aqueous Si-N bond cleavage of SiF2-NH in the SiF2NH(SiH2NH) ring (silicon nitride cluster model) by HF with H3O⁺ (1 M pre-complexed etchant, +3 explicit H2O, associative route) was studied in ωB97M-V/SMD//B3LYP-D4 (remark: this method missed its lab check; the change with temperature is unreliable; rough, as its top isn't a saddle; ωB97M-V's Si-N barriers are far below those from measured etch rates), where its Gibbs free energy barrier at 80 °C (largest rise from the reactants or any preceding minimum) equals 36.4 kJ/mol and its log10 of the Eyring rate constant per bond (s⁻¹) at 80 °C and 1 M preassociated etchant equals 7.5. Within ωB97M-V/SMD//B3LYP-D4, neutral aqueous hydrolysis of In(OH)2(H2O)–NHIn(OH)2(H2O) (a cluster mimicking InN) at the In–N bond (neat H₂O, hydrolytic route, 3 added explicit H₂O) (remark: this method missed its lab check; the change with temperature is unreliable; the metal has fewer neighbors than in many solids, so may react far more easily than its film; the metal may hold too few waters; ωB97M-V's barriers on metals are below measured ones; forms with a further bridge, which can be much lower, were left out) is found to have a Gibbs free energy barrier at 80 °C (largest rise from the reactants or any preceding minimum) of 57.6 kJ/mol, a log10 of the reaction rate per bond in 1/s from the Eyring equation for pure water at 80 °C of 4.4 and a Gibbs free energy barrier at 160 °C (largest rise from the reactants or any preceding minimum) of 59.6 kJ/mol.